- monoclinic GeSiS3 in P21/c: r2SCAN+rVV10 root-mean-square displacement of germanium atoms along a at 298 K 0.143 angstrom, r.m.s. amplitude of vibration of germanium parallel to the b axis at 298 K 0.146 angstrom, rms vibrational amplitude of germanium in the c direction at 298 K 0.131 angstrom, root-mean-square displacement of silicon atoms along a at 298 K 0.110 angstrom, r.m.s. amplitude of vibration of silicon parallel to the b axis at 298 K 0.121 angstrom, rms vibrational amplitude of silicon in the c direction at 298 K 0.088 angstrom
- monoclinic BaZn2(PO4)2 in P21/c: DFT (r2SCAN) root-mean-square displacement of barium atoms along a at 298 K 0.098 angstrom, r.m.s. amplitude of vibration of barium parallel to the b axis at 298 K 0.096 angstrom, rms vibrational amplitude of barium in the c direction at 298 K 0.116 angstrom, root-mean-square displacement of zinc atoms along a at 298 K 0.104 angstrom, r.m.s. amplitude of vibration of zinc parallel to the b axis at 298 K 0.094 angstrom, rms vibrational amplitude of zinc in the c direction at 298 K 0.104 angstrom
- tetragonal RbLa9Ir4O24 in I4/m: DFT (r2SCAN) rms vibrational amplitude of rubidium in the c direction at 298 K 0.080 angstrom, Rb RMS displacement ⊥ c at 298 K 0.172 angstrom, rms vibrational amplitude of lanthanum in the c direction at 298 K 0.069 angstrom, La RMS displacement ⊥ c at 298 K 0.087 angstrom, rms vibrational amplitude of iridium in the c direction at 298 K 0.054 angstrom, Ir RMS displacement ⊥ c at 298 K 0.069 angstrom
- AlVMoO7 in Pnma: DFT (r2SCAN) root-mean-square displacement of molybdenum atoms along a at 298 K 0.063 angstrom, r.m.s. amplitude of vibration of molybdenum parallel to the b axis at 298 K 0.072 angstrom, rms vibrational amplitude of molybdenum in the c direction at 298 K 0.074 angstrom, root-mean-square displacement of oxygen atoms along a at 298 K 0.114 angstrom, r.m.s. amplitude of vibration of oxygen parallel to the b axis at 298 K 0.107 angstrom, rms vibrational amplitude of oxygen in the c direction at 298 K 0.111 angstrom
- triclinic Cu4NiSi2S7 in P1: DFT (r2SCAN) root-mean-square displacement of silicon atoms along a at 298 K 0.082 angstrom, r.m.s. amplitude of vibration of silicon parallel to the b axis at 298 K 0.082 angstrom, rms vibrational amplitude of silicon in the c direction at 298 K 0.081 angstrom, root-mean-square displacement of sulfur atoms along a at 298 K 0.087 angstrom, r.m.s. amplitude of vibration of sulfur parallel to the b axis at 298 K 0.087 angstrom, rms vibrational amplitude of sulfur in the c direction at 298 K 0.088 angstrom
- astrakhanite-type Na2Cd(SO4)2·4H2O: DFT (r2SCAN) root-mean-square displacement of hydrogen atoms along a at 298 K 0.178 angstrom, r.m.s. amplitude of vibration of hydrogen parallel to the b axis at 298 K 0.193 angstrom, rms vibrational amplitude of hydrogen in the c direction at 298 K 0.176 angstrom, root-mean-square displacement of sulfur atoms along a at 298 K 0.102 angstrom, r.m.s. amplitude of vibration of sulfur parallel to the b axis at 298 K 0.111 angstrom, rms vibrational amplitude of sulfur in the c direction at 298 K 0.107 angstrom
- scheelite-type NaIO4: DFT (r2SCAN) rms vibrational amplitude of sodium in the c direction at 298 K 0.158 angstrom, Na RMS displacement ⊥ c at 298 K 0.143 angstrom, rms vibrational amplitude of iodine in the c direction at 298 K 0.112 angstrom, I RMS displacement ⊥ c at 298 K 0.099 angstrom, rms vibrational amplitude of oxygen in the c direction at 298 K 0.130 angstrom, O RMS displacement ⊥ c at 298 K 0.123 angstrom
- hexagonal Ba3Fe2RhO9 in P63mc: r2SCAN+U rms vibrational amplitude of oxygen in the c direction at 298 K 0.089 angstrom, O RMS displacement ⊥ c at 298 K 0.088 angstrom
- tetragonal NiAl2S4 in P4122: DFT (r2SCAN) rms vibrational amplitude of nickel in the c direction at 298 K 0.082 angstrom, Ni RMS displacement ⊥ c at 298 K 0.080 angstrom, rms vibrational amplitude of aluminum in the c direction at 298 K 0.080 angstrom, Al RMS displacement ⊥ c at 298 K 0.080 angstrom, rms vibrational amplitude of sulfur in the c direction at 298 K 0.077 angstrom, S RMS displacement ⊥ c at 298 K 0.076 angstrom
- triclinic KNa2P3O9 in P-1: DFT (r2SCAN) root-mean-square displacement of potassium atoms along a at 298 K 0.159 angstrom, r.m.s. amplitude of vibration of potassium parallel to the b axis at 298 K 0.172 angstrom, rms vibrational amplitude of potassium in the c direction at 298 K 0.145 angstrom, root-mean-square displacement of sodium atoms along a at 298 K 0.127 angstrom, r.m.s. amplitude of vibration of sodium parallel to the b axis at 298 K 0.146 angstrom, rms vibrational amplitude of sodium in the c direction at 298 K 0.132 angstrom
- Ca2(C2O4)Cl2·2H2O in C2/m: DFT (r2SCAN) root-mean-square displacement of chlorine atoms along a at 298 K 0.108 angstrom, r.m.s. amplitude of vibration of chlorine parallel to the b axis at 298 K 0.116 angstrom, rms vibrational amplitude of chlorine in the c direction at 298 K 0.121 angstrom
- orthorhombic Ag2GeO3 in P212121: DFT (r2SCAN) root-mean-square displacement of silver atoms along a at 298 K 0.120 angstrom, r.m.s. amplitude of vibration of silver parallel to the b axis at 298 K 0.127 angstrom, rms vibrational amplitude of silver in the c direction at 298 K 0.129 angstrom, root-mean-square displacement of germanium atoms along a at 298 K 0.096 angstrom, r.m.s. amplitude of vibration of germanium parallel to the b axis at 298 K 0.098 angstrom, rms vibrational amplitude of germanium in the c direction at 298 K 0.095 angstrom
- Sr4Te3Se in P2/c: r2SCAN+rVV10 root-mean-square displacement of strontium atoms along a at 298 K 0.107 angstrom, r.m.s. amplitude of vibration of strontium parallel to the b axis at 298 K 0.107 angstrom, rms vibrational amplitude of strontium in the c direction at 298 K 0.108 angstrom, root-mean-square displacement of tellurium atoms along a at 298 K 0.103 angstrom, r.m.s. amplitude of vibration of tellurium parallel to the b axis at 298 K 0.102 angstrom, rms vibrational amplitude of tellurium in the c direction at 298 K 0.103 angstrom
- TaVC2 in R-3m: DFT (r2SCAN) rms vibrational amplitude of tantalum in the c direction at 298 K 0.055 angstrom, Ta RMS displacement ⊥ c at 298 K 0.047 angstrom, rms vibrational amplitude of vanadium in the c direction at 298 K 0.054 angstrom, V RMS displacement ⊥ c at 298 K 0.064 angstrom, rms vibrational amplitude of carbon in the c direction at 298 K 0.056 angstrom, C RMS displacement ⊥ c at 298 K 0.056 angstrom
- tetragonal AgCuHgSnS4 in I-4: DFT (r2SCAN) rms vibrational amplitude of silver in the c direction at 298 K 0.196 angstrom, Ag RMS displacement ⊥ c at 298 K 0.167 angstrom, rms vibrational amplitude of copper in the c direction at 298 K 0.141 angstrom, Cu RMS displacement ⊥ c at 298 K 0.145 angstrom, rms vibrational amplitude of mercury in the c direction at 298 K 0.169 angstrom, Hg RMS displacement ⊥ c at 298 K 0.157 angstrom
- double perovskite Sr2YOsO6: DFT (r2SCAN) root-mean-square displacement of strontium atoms along a at 298 K 0.086 angstrom, r.m.s. amplitude of vibration of strontium parallel to the b axis at 298 K 0.089 angstrom, rms vibrational amplitude of strontium in the c direction at 298 K 0.087 angstrom, root-mean-square displacement of yttrium atoms along a at 298 K 0.061 angstrom, r.m.s. amplitude of vibration of yttrium parallel to the b axis at 298 K 0.061 angstrom, rms vibrational amplitude of yttrium in the c direction at 298 K 0.062 angstrom
- monoclinic EuSnF7 in P21: DFT (r2SCAN) root-mean-square displacement of fluorine atoms along a at 298 K 0.146 angstrom, r.m.s. amplitude of vibration of fluorine parallel to the b axis at 298 K 0.152 angstrom, rms vibrational amplitude of fluorine in the c direction at 298 K 0.121 angstrom
- Mg2ScCr3S8 in R-3m: DFT (r2SCAN) rms vibrational amplitude of sulfur in the c direction at 298 K 0.088 angstrom, S RMS displacement ⊥ c at 298 K 0.086 angstrom
- monoclinic Cu3AsSe2S2 in C2: DFT (r2SCAN) root-mean-square displacement of selenium atoms along a at 298 K 0.102 angstrom, r.m.s. amplitude of vibration of selenium parallel to the b axis at 298 K 0.101 angstrom, rms vibrational amplitude of selenium in the c direction at 298 K 0.099 angstrom, root-mean-square displacement of sulfur atoms along a at 298 K 0.101 angstrom, r.m.s. amplitude of vibration of sulfur parallel to the b axis at 298 K 0.100 angstrom, rms vibrational amplitude of sulfur in the c direction at 298 K 0.101 angstrom
- monoclinic NaSr2IO6 in P21/c: DFT (r2SCAN) root-mean-square displacement of sodium atoms along a at 298 K 0.092 angstrom, r.m.s. amplitude of vibration of sodium parallel to the b axis at 298 K 0.092 angstrom, rms vibrational amplitude of sodium in the c direction at 298 K 0.091 angstrom, root-mean-square displacement of strontium atoms along a at 298 K 0.091 angstrom, r.m.s. amplitude of vibration of strontium parallel to the b axis at 298 K 0.095 angstrom, rms vibrational amplitude of strontium in the c direction at 298 K 0.090 angstrom
- triclinic CoVO3 in P-1: r2SCAN+U root-mean-square displacement of oxygen atoms along a at 298 K 0.070 angstrom, r.m.s. amplitude of vibration of oxygen parallel to the b axis at 298 K 0.072 angstrom, rms vibrational amplitude of oxygen in the c direction at 298 K 0.076 angstrom
- alpha-B6O: DFT (r2SCAN) rms vibrational amplitude of boron in the c direction at 298 K 0.056 angstrom, B RMS displacement ⊥ c at 298 K 0.053 angstrom, rms vibrational amplitude of oxygen in the c direction at 298 K 0.069 angstrom, O RMS displacement ⊥ c at 298 K 0.047 angstrom
- monoclinic K3Gd(BH4)6 in P21/c: DFT (r2SCAN) root-mean-square displacement of potassium atoms along a at 298 K 0.201 angstrom, r.m.s. amplitude of vibration of potassium parallel to the b axis at 298 K 0.198 angstrom, rms vibrational amplitude of potassium in the c direction at 298 K 0.205 angstrom, root-mean-square displacement of gadolinium atoms along a at 298 K 0.139 angstrom, r.m.s. amplitude of vibration of gadolinium parallel to the b axis at 298 K 0.133 angstrom, rms vibrational amplitude of gadolinium in the c direction at 298 K 0.140 angstrom
- tetragonal Mg6CoMnO8 in P4/mmm: r2SCAN+U rms vibrational amplitude of oxygen in the c direction at 298 K 0.066 angstrom, O RMS displacement ⊥ c at 298 K 0.066 angstrom